According to r²SCAN, Sr2Pt4ZnAs3 (P-4m2) has a CIELAB lightness L* of 76, a CIELAB a* (+ red, − green) of -6, a b* value of 8 and a C* (CIELAB color) of 10.

According to r²SCAN, Y3CuAl3Sn2 (P-62m) has a CIELAB lightness L* of 79, a CIELAB a* (+ red, − green) of 1, a b* value of 2 and a C* (CIELAB color) of 2.

At the r²SCAN+rVV10 level, K3Ag2SnCl9 (P-3m1) shows a CIELAB lightness L* of 41, a CIELAB a* (+ red, − green) of -3, a b* value of -2 and a C* (CIELAB color) of 4.

According to r²SCAN+rVV10, InGe2SbTe5 (P3m1) has a CIELAB lightness L* of 81, a CIELAB a* (+ red, − green) of 1, a b* value of -4 and a C* (CIELAB color) of 4.

According to r²SCAN, CaCu6Sn6 (Immm) has a CIELAB lightness L* of 87, a CIELAB a* (+ red, − green) of -1, a b* value of 2 and a C* (CIELAB color) of 2.

According to r²SCAN, V2PtGe (P4/mmm) has a CIELAB lightness L* of 77, a CIELAB a* (+ red, − green) of -1, a b* value of 3 and a C* (CIELAB color) of 3.

At the r²SCAN level, Hf4AuC2N (R-3m) shows a CIELAB lightness L* of 71, a CIELAB a* (+ red, − green) of -3, a b* value of -2 and a C* (CIELAB color) of 4.

At the r²SCAN level, Y2Zn6In (P-3m1) shows a CIELAB lightness L* of 80, a CIELAB a* (+ red, − green) of 1, a b* value of 3 and a C* (CIELAB color) of 3.

At the r²SCAN level, Zr2PdGa8 (P4/mmm) shows a CIELAB lightness L* of 80, a CIELAB a* (+ red, − green) of 1, a b* value of 0.00 and a C* (CIELAB color) of 1.

According to r²SCAN, Al5Si (Cmmm) has a CIELAB lightness L* of 95, a CIELAB a* (+ red, − green) of -1, a b* value of -1 and a C* (CIELAB color) of 2.

At the r²SCAN level, Pt6Cu2In (P42/mnm) shows a CIELAB lightness L* of 86, a CIELAB a* (+ red, − green) of 0.00, a b* value of 5 and a C* (CIELAB color) of 5.

According to r²SCAN, Y2RhIr4Ge3 (P-4m2) has a CIELAB lightness L* of 76, a CIELAB a* (+ red, − green) of 1, a b* value of 2 and a C* (CIELAB color) of 2.

According to r²SCAN, Sc3Cu2Ga2 (Immm) has a CIELAB lightness L* of 77, a CIELAB a* (+ red, − green) of 1, a b* value of 12 and a C* (CIELAB color) of 12.

According to r²SCAN, Sc2Ga2Al (P4/mbm) has a CIELAB lightness L* of 76, a CIELAB a* (+ red, − green) of 1, a b* value of 1 and a C* (CIELAB color) of 1.

According to r²SCAN, Pt2CuAg (R-3m) has a CIELAB lightness L* of 83, a CIELAB a* (+ red, − green) of 1, a b* value of 4 and a C* (CIELAB color) of 4.

At the r²SCAN level, Sr5In4Sn (P4/mmm) shows a CIELAB lightness L* of 79, a CIELAB a* (+ red, − green) of 10, a b* value of -3 and a C* (CIELAB color) of 11.

According to r²SCAN, PdGa3 (Cmcm) has a CIELAB lightness L* of 85, a CIELAB a* (+ red, − green) of 1, a b* value of -4 and a C* (CIELAB color) of 4.

According to r²SCAN, AgAl3 (Pmmn) has a CIELAB lightness L* of 93, a CIELAB a* (+ red, − green) of 0.00, a b* value of -1 and a C* (CIELAB color) of 1.

At the r²SCAN level, Cu3Ti4O12 (Im-3) shows a CIELAB lightness L* of 59, a CIELAB a* (+ red, − green) of 2, a b* value of 6 and a C* (CIELAB color) of 6.

According to r²SCAN, KPt5 (P6/mmm) has a CIELAB lightness L* of 84, a CIELAB a* (+ red, − green) of 1, a b* value of 1 and a C* (CIELAB color) of 1.

At the r²SCAN level, Sr3Ir2As4 (C2/m) shows a CIELAB lightness L* of 71, a CIELAB a* (+ red, − green) of 3, a b* value of 4 and a C* (CIELAB color) of 5.

At the r²SCAN level, Ba3Pt2Ag4 (C2/m) shows a CIELAB lightness L* of 71, a CIELAB a* (+ red, − green) of 2, a b* value of 2 and a C* (CIELAB color) of 2.

At the r²SCAN level, La2Ni2Rh (Immm) shows a CIELAB lightness L* of 80, a CIELAB a* (+ red, − green) of -2, a b* value of 2 and a C* (CIELAB color) of 3.

At the r²SCAN level, CaCu6O8 (Fm-3m) shows a CIELAB lightness L* of 53, a CIELAB a* (+ red, − green) of 10, a b* value of -11 and a C* (CIELAB color) of 15.